one oxygen atom introduced into the amorphous Ir45Ta55 structure, in one cell, at the most stable site, with nearby atoms Ta 2.10, Ta 2.12, Ta 2.16, Ta 2.23, Ta 2.50 Å away; DFT-r2SCAN (remark: a most stable site has a host atom moved to another place, and a lower one may have been missed; a learned potential made the glass); vibrational frequency of O in the fixed host (lowest of three modes) 258 cm⁻¹; vibrational frequency of O in the fixed host (middle of three modes) 414 cm⁻¹; vibrational frequency of O in the fixed host (highest of three modes) 527 cm⁻¹
interstitial O atom beneath the RuAl(100) surface with Al termination, the most weakly bound atom of an adsorbed layer of 5.6 O atoms/nm² (4 per cell), with the others left on the surface, most stable site up to 2.15 Å deep; rev-vdW-DF2 (remark: metastable, as a structure with another adatom moved lies lower); vibrational frequency of O in the fixed host (lowest of three modes) 524 cm⁻¹; vibrational frequency of O in the fixed host (middle of three modes) 549 cm⁻¹; vibrational frequency of O in the fixed host (highest of three modes) 679 cm⁻¹